Computed values

* Zr<sub>4</sub>RuRh (P4/mmm), (110) surface, film thickness 4.6 Å: DFT-PBEsol density of states within about 0.2 eV of the Fermi level 1.246 states/eV per atom
* VPdS<sub>2</sub> (P-6m2): DFT-PBEsol bulk modulus 131 GPa
* Mo<sub>2</sub>CoNi (P4/mmm): r2SCAN+rVV10 density of states within about 0.4 eV of the Fermi level 0.729 states/eV per atom, spin polarisation near the Fermi level 15.70 %, largest spin moment on one atom 1.216 μB
* β-TaNO (P21/c), Ge substituting for Ta, 1 in 8: DFT-HSE06 computed gap between filled and empty levels 1.796 eV, net spin moment of the cell 1 μB, largest spin moment on one atom 0.513 μB
* Ge2S3Se (Cm), I substituting for Se, 1 in 6: DFT (LDA) (remark: doubtful: the moment doesn't fit the electron count, so bands are partly filled on this k-mesh) net spin moment of the cell 0.556 μB, largest spin moment on one atom 0.064 μB
* Au<sub>5</sub>AgGa<sub>2</sub> (I4/mcm), neutral Vac<sub>Au</sub> (6-fold site), 32-atom supercell, elemental reference states: DFT-PBEsol formation energy 0.22 eV
* LaRu<sub>2</sub>AlO<sub>6</sub> (Pmn2<sub>1</sub>), (010) surface, film thickness 11.1 Å: DFT-HSE06 (remark: doubtful: it includes the strain energy of another functional's geometry) surface energy 1.07 J/m2
* YLuO<sub>3</sub> (Cm), S<sub>O</sub> (site 7 of 9), on 1 of 18 sublattice sites: r2SCAN+D3(BJ)-ATM substitution energy 4.60 eV